1. wurtzite AlN, Be substitutional on Al adjacent to a Be substitutional on Al, charge -1, spin 1/2, about Cs symmetry, nucleus: N with 4 Al at 1.88 to 1.91 Å, 2.89 Å from the atom with the most spin, mean of 2 alike: r²SCAN on HSE06 geometries (remark: in a test radical the isotropic part was over 25% off the all-electron value) isotropic ¹⁴N hyperfine coupling a 4.11 MHz, axial ¹⁴N hyperfine coupling b (A∥ = a + 2b) 2.02 MHz